DFT-r2SCAN predicts that Bi4MgO8 (P-1) has a theoretical density of 8.29 g/cm3, a formation energy with respect to competing phases of 89 meV per atom and a crystal binding energy relative to isolated atoms of 3.96 eV/atom. DFT-HSE06 gives BiInO2 (P63/mmc) a theoretical density of 8.88 g/cm3 and a formation energy with respect to competing phases of 84 meV per atom. DFT-r2SCAN gives ScHf2N3 (P63/mmc) a theoretical density of 10.55 g/cm3, a formation energy with respect to competing phases of 119 meV per atom, a crystal binding energy relative to isolated atoms of 7.15 eV/atom and an electronic density of states at the Fermi level N(E_F) of 0.23 per eV per atom. DFT-r2SCAN gives MnPd2Al4 (R-3m) a theoretical density of 5.80 g/cm3, a formation energy with respect to competing phases of 24 meV per atom, a crystal binding energy relative to isolated atoms of 4.33 eV/atom and an electronic density of states at the Fermi level N(E_F) of 0.32 per eV per atom. DFT-r2SCAN predicts that AgBi3Ta12O36 (P1) has a theoretical density of 8.58 g/cm3 and a crystal binding energy relative to isolated atoms of 6.68 eV/atom. DFT-r2SCAN gives BaAg2GeS4 (I-42m) a theoretical density of 4.85 g/cm3, a formation energy with respect to competing phases of -33 meV per atom and a crystal binding energy relative to isolated atoms of 3.87 eV/atom. In experiments on BaAg2GeS4 (I-42m), the density is 4.898 g/cm³ (tetragonal, calculated from X-ray cell). r2SCAN+rVV10 gives SrCuSF (P4/nmm) a theoretical density of 5.09 g/cm3, a formation energy with respect to competing phases of -26 meV per atom and a crystal binding energy relative to isolated atoms of 4.85 eV/atom. r2SCAN+rVV10 predicts that Ca4NiGa3 (Pmm2) has a theoretical density of 3.59 g/cm3, a formation energy with respect to competing phases of 54 meV per atom, a crystal binding energy relative to isolated atoms of 3.27 eV/atom and an electronic density of states at the Fermi level N(E_F) of 0.54 per eV per atom. DFT-r2SCAN gives MgSb2O6 (P42/mnm) a theoretical density of 5.99 g/cm3, a formation energy with respect to competing phases of -139 meV per atom and a crystal binding energy relative to isolated atoms of 4.60 eV/atom. As measured, it has a density of 5.99 g/cm³ (byströmite, calculated from X-ray cell). DFT-r2SCAN gives BiTi8O7 (Cmmm) a theoretical density of 5.89 g/cm3, a formation energy with respect to competing phases of 29 meV per atom, a crystal binding energy relative to isolated atoms of 6.18 eV/atom and an electronic density of states at the Fermi level N(E_F) of 0.44 per eV per atom. r2SCAN+rVV10 gives GeSeS (P21/c) a theoretical density of 3.90 g/cm3, a formation energy with respect to competing phases of 17 meV per atom and a crystal binding energy relative to isolated atoms of 3.61 eV/atom. Experiment gives GeSeS (α) a density of 4 g/cm³. DFT-r2SCAN gives Ca2SiB2O7 (P-421m) a theoretical density of 3.31 g/cm3, a formation energy with respect to competing phases of -1 meV per atom and a crystal binding energy relative to isolated atoms of 6.50 eV/atom.